DFT results

At the DFT-HSE06 level, AuCd₃ (P6₃cm, no. 185) (r2SCAN structure) shows a product ρλ of resistivity and mean free path (constant mean free path, along a) of 14.6 ×10⁻¹⁶ Ω m², a product ρλ of resistivity and mean free path (constant mean free path, along c) of 18.7 ×10⁻¹⁶ Ω m² and a product ρλ of resistivity and mean free path (constant mean free path, from the conductivity's mean over directions) of 15.8 ×10⁻¹⁶ Ω m².
At the DFT-HSE06 level, SrGaSn (P6₃/mmc, no. 194) (r2SCAN structure) shows a product ρλ of resistivity and mean free path (constant mean free path, along a) of 103 ×10⁻¹⁶ Ω m², a product ρλ of resistivity and mean free path (constant mean free path, along c) of 50.2 ×10⁻¹⁶ Ω m² and a product ρλ of resistivity and mean free path (constant mean free path, from the conductivity's mean over directions) of 76.1 ×10⁻¹⁶ Ω m².
At the r2SCAN+SOC level, rocksalt yttrium phosphide (Fm-3m, no. 225) (r2SCAN structure) shows a product ρλ of resistivity and mean free path (constant mean free path) of 104 ×10⁻¹⁶ Ω m².
At the RPBE level, MgCu₄In (F-43m, no. 216) (remark: not checked against measurements) shows a product ρλ of resistivity and mean free path (constant mean free path) of 8.69 ×10⁻¹⁶ Ω m².
At the r2SCAN+SOC level, LuNiSi2 (Cmcm) (r2SCAN structure, axes a < c < b) shows a product ρλ of resistivity and mean free path (constant mean free path, along a) of 13.1 ×10⁻¹⁶ Ω m², a product ρλ of resistivity and mean free path (constant mean free path, along b) of 19.7 ×10⁻¹⁶ Ω m², a product ρλ of resistivity and mean free path (constant mean free path, along c) of 12.2 ×10⁻¹⁶ Ω m² and a product ρλ of resistivity and mean free path (constant mean free path, from the conductivity's mean over directions) of 14.3 ×10⁻¹⁶ Ω m².
At the r2SCAN+SOC level, hexagonal HfRuP (r2SCAN structure) shows a product ρλ of resistivity and mean free path (constant mean free path, along a) of 34.3 ×10⁻¹⁶ Ω m², a product ρλ of resistivity and mean free path (constant mean free path, along c) of 8.11 ×10⁻¹⁶ Ω m² and a product ρλ of resistivity and mean free path (constant mean free path, from the conductivity's mean over directions) of 16.5 ×10⁻¹⁶ Ω m².
According to DFT-PBEsol, YPd₂O₄ (I4₁/a, no. 88) (r2SCAN structure) has a product ρλ of resistivity and mean free path (constant mean free path, along a) of 15.9 ×10⁻¹⁶ Ω m², a product ρλ of resistivity and mean free path (constant mean free path, along c) of 276 ×10⁻¹⁶ Ω m² and a product ρλ of resistivity and mean free path (constant mean free path, from the conductivity's mean over directions) of 23.2 ×10⁻¹⁶ Ω m².
At the r2SCAN+SOC level, TaRuSi (Ima2, no. 46) (r2SCAN structure, axes c < a < b) shows a product ρλ of resistivity and mean free path (constant mean free path, along a) of 12.9 ×10⁻¹⁶ Ω m², a product ρλ of resistivity and mean free path (constant mean free path, along b) of 53.8 ×10⁻¹⁶ Ω m², a product ρλ of resistivity and mean free path (constant mean free path, along c) of 63.3 ×10⁻¹⁶ Ω m² and a product ρλ of resistivity and mean free path (constant mean free path, from the conductivity's mean over directions) of 26.9 ×10⁻¹⁶ Ω m².
According to LAK, LaNiGa (P2₁/c, no. 14) (r2SCAN structure, axes a < b < c) has a product ρλ of resistivity and mean free path (constant mean free path, from the conductivity's mean over directions) of 33.8 ×10⁻¹⁶ Ω m².
At the DFT-PBEsol level, Pd₅CdAs (P4/mmm, no. 123) (r2SCAN structure) shows a product ρλ of resistivity and mean free path (constant mean free path, along a) of 16.5 ×10⁻¹⁶ Ω m², a product ρλ of resistivity and mean free path (constant mean free path, along c) of 12.2 ×10⁻¹⁶ Ω m² and a product ρλ of resistivity and mean free path (constant mean free path, from the conductivity's mean over directions) of 14.8 ×10⁻¹⁶ Ω m².
According to DFT-r2SCAN, SrAlSi (P-6m2, no. 187) (r2SCAN structure) has a product ρλ of resistivity and mean free path (constant mean free path, along a) of 17.1 ×10⁻¹⁶ Ω m², a product ρλ of resistivity and mean free path (constant mean free path, along c) of 28.7 ×10⁻¹⁶ Ω m² and a product ρλ of resistivity and mean free path (constant mean free path, from the conductivity's mean over directions) of 19.8 ×10⁻¹⁶ Ω m².
At the DFT-r2SCAN level, HfPtAl (P-62m, no. 189) (r2SCAN structure) shows a product ρλ of resistivity and mean free path (constant mean free path, along a) of 26.1 ×10⁻¹⁶ Ω m², a product ρλ of resistivity and mean free path (constant mean free path, along c) of 8.89 ×10⁻¹⁶ Ω m² and a product ρλ of resistivity and mean free path (constant mean free path, from the conductivity's mean over directions) of 15.9 ×10⁻¹⁶ Ω m².
At the DFT-r2SCAN level, LiIrIn₂ (Fm-3m, no. 225) (remark: not checked against measurements) shows a product ρλ of resistivity and mean free path (constant mean free path) of 9.74 ×10⁻¹⁶ Ω m².
At the r2SCAN+SOC level, Y₂Al (Pnma, no. 62) (r2SCAN structure, axes b < a < c) shows a product ρλ of resistivity and mean free path (constant mean free path, along a) of 23.3 ×10⁻¹⁶ Ω m², a product ρλ of resistivity and mean free path (constant mean free path, along b) of 32.4 ×10⁻¹⁶ Ω m², a product ρλ of resistivity and mean free path (constant mean free path, along c) of 22.2 ×10⁻¹⁶ Ω m² and a product ρλ of resistivity and mean free path (constant mean free path, from the conductivity's mean over directions) of 25.3 ×10⁻¹⁶ Ω m².
At the r2SCAN+SOC level, Th3P4-type La₃Te₄ (r2SCAN structure) (remark: without dispersion, so weakly bound layers or chains may lie too far apart) shows a product ρλ of resistivity and mean free path (constant mean free path) of 29.7 ×10⁻¹⁶ Ω m².
According to DFT-r2SCAN, Lu₄Rh₇Ge₆ (Im-3m, no. 229) (r2SCAN structure) has a product ρλ of resistivity and mean free path (constant mean free path) of 22.1 ×10⁻¹⁶ Ω m².
According to DFT-HSE06, L12 TaRh₃ (Pm-3m, no. 221) (r2SCAN structure) has a product ρλ of resistivity and mean free path (constant mean free path) of 11.4 ×10⁻¹⁶ Ω m².
According to r2SCAN+SOC, L11 PtCu (R-3m, no. 166) (remark: not checked against measurements) has a product ρλ of resistivity and mean free path (constant mean free path, along a) of 7.19 ×10⁻¹⁶ Ω m², a product ρλ of resistivity and mean free path (constant mean free path, along c) of 17.4 ×10⁻¹⁶ Ω m² and a product ρλ of resistivity and mean free path (constant mean free path, averaged over directions) of 8.94 ×10⁻¹⁶ Ω m².
According to DFT-HSE06, VIr₃ (Pm-3m, no. 221) (remark: not checked against measurements; this method has a lower state, which isn't used) has a product ρλ of resistivity and mean free path (constant mean free path) of 11.3 ×10⁻¹⁶ Ω m².
According to r2SCAN+SOC, ZrCu₄Ag (F-43m, no. 216) (r2SCAN structure) has a product ρλ of resistivity and mean free path (constant mean free path) of 11.6 ×10⁻¹⁶ Ω m².
According to DFT-PBEsol, ScPtZn (Cmcm, no. 63) (r2SCAN structure, axes a < c < b) has a product ρλ of resistivity and mean free path (constant mean free path, along a) of 9.86 ×10⁻¹⁶ Ω m², a product ρλ of resistivity and mean free path (constant mean free path, along b) of 17.2 ×10⁻¹⁶ Ω m², a product ρλ of resistivity and mean free path (constant mean free path, along c) of 14.4 ×10⁻¹⁶ Ω m² and a product ρλ of resistivity and mean free path (constant mean free path, from the conductivity's mean over directions) of 13.1 ×10⁻¹⁶ Ω m².
At the r2SCAN+SOC level, Hf₂NiP (P2₁/m, no. 11) (r2SCAN structure, axes b < a < c) shows a product ρλ of resistivity and mean free path (constant mean free path, from the conductivity's mean over directions) of 19.3 ×10⁻¹⁶ Ω m².
At the DFT-r2SCAN level, CaCuBi (P63/mmc) (r2SCAN structure) (remark: without dispersion, so weakly bound layers or chains may lie too far apart; its Fermi surface is small, so slight doping could change this greatly; it has a gap, or nearly one, in some functional, so may be no metal) shows a product ρλ of resistivity and mean free path (constant mean free path, along a) of 451 ×10⁻¹⁶ Ω m², a product ρλ of resistivity and mean free path (constant mean free path, along c) of 1650 ×10⁻¹⁶ Ω m² and a product ρλ of resistivity and mean free path (constant mean free path, from the conductivity's mean over directions) of 595 ×10⁻¹⁶ Ω m².
According to LAK, PtPb₂ (I4/mcm, no. 140) (r2SCAN structure) has a product ρλ of resistivity and mean free path (constant mean free path, along a) of 11.9 ×10⁻¹⁶ Ω m², a product ρλ of resistivity and mean free path (constant mean free path, along c) of 20.7 ×10⁻¹⁶ Ω m² and a product ρλ of resistivity and mean free path (constant mean free path, from the conductivity's mean over directions) of 13.9 ×10⁻¹⁶ Ω m².
At the DFT-PBEsol level, PdCu4 (P42/m) (r2SCAN structure) shows a product ρλ of resistivity and mean free path (constant mean free path, along a) of 10.6 ×10⁻¹⁶ Ω m², a product ρλ of resistivity and mean free path (constant mean free path, along c) of 8.77 ×10⁻¹⁶ Ω m² and a product ρλ of resistivity and mean free path (constant mean free path, from the conductivity's mean over directions) of 9.94 ×10⁻¹⁶ Ω m².
At the r2SCAN+SOC level, δ-NbNi₃ (r2SCAN structure, axes a < c < b) shows a product ρλ of resistivity and mean free path (constant mean free path, along a) of 12.1 ×10⁻¹⁶ Ω m², a product ρλ of resistivity and mean free path (constant mean free path, along b) of 10.6 ×10⁻¹⁶ Ω m², a product ρλ of resistivity and mean free path (constant mean free path, along c) of 23.4 ×10⁻¹⁶ Ω m² and a product ρλ of resistivity and mean free path (constant mean free path, from the conductivity's mean over directions) of 13.7 ×10⁻¹⁶ Ω m².
At the DFT-r2SCAN level, Sr₃Ir₄Sn₄ (I-43m, no. 217) (r2SCAN structure) shows a product ρλ of resistivity and mean free path (constant mean free path) of 30.3 ×10⁻¹⁶ Ω m².
According to DFT-PBEsol, Nb₅Ni₄P₄ (I4/m, no. 87) (r2SCAN structure) has a product ρλ of resistivity and mean free path (constant mean free path, along a) of 24.5 ×10⁻¹⁶ Ω m², a product ρλ of resistivity and mean free path (constant mean free path, along c) of 20.4 ×10⁻¹⁶ Ω m² and a product ρλ of resistivity and mean free path (constant mean free path, from the conductivity's mean over directions) of 23.0 ×10⁻¹⁶ Ω m².
According to DFT-r2SCAN, Nb₅Si₃B (P6₃/mcm, no. 193) (r2SCAN structure) has a product ρλ of resistivity and mean free path (constant mean free path, along a) of 17.5 ×10⁻¹⁶ Ω m², a product ρλ of resistivity and mean free path (constant mean free path, along c) of 14.3 ×10⁻¹⁶ Ω m² and a product ρλ of resistivity and mean free path (constant mean free path, from the conductivity's mean over directions) of 16.3 ×10⁻¹⁶ Ω m².
According to LAK, Mg₂Tl (P-62m, no. 189) (r2SCAN structure) has a product ρλ of resistivity and mean free path (constant mean free path, along a) of 17.5 ×10⁻¹⁶ Ω m², a product ρλ of resistivity and mean free path (constant mean free path, along c) of 11.5 ×10⁻¹⁶ Ω m² and a product ρλ of resistivity and mean free path (constant mean free path, from the conductivity's mean over directions) of 14.9 ×10⁻¹⁶ Ω m².
At the DFT-PBEsol level, CrB-type yttrium monosilicide (r2SCAN structure, axes c < a < b) shows a product ρλ of resistivity and mean free path (constant mean free path, along a) of 54.2 ×10⁻¹⁶ Ω m², a product ρλ of resistivity and mean free path (constant mean free path, along b) of 31.8 ×10⁻¹⁶ Ω m², a product ρλ of resistivity and mean free path (constant mean free path, along c) of 8.13 ×10⁻¹⁶ Ω m² and a product ρλ of resistivity and mean free path (constant mean free path, from the conductivity's mean over directions) of 17.4 ×10⁻¹⁶ Ω m².
At the LAK level, ScNi₄As₂ (P4₂/mnm, no. 136) (r2SCAN structure) shows a product ρλ of resistivity and mean free path (constant mean free path, along a) of 23.8 ×10⁻¹⁶ Ω m², a product ρλ of resistivity and mean free path (constant mean free path, along c) of 10.7 ×10⁻¹⁶ Ω m² and a product ρλ of resistivity and mean free path (constant mean free path, from the conductivity's mean over directions) of 16.9 ×10⁻¹⁶ Ω m².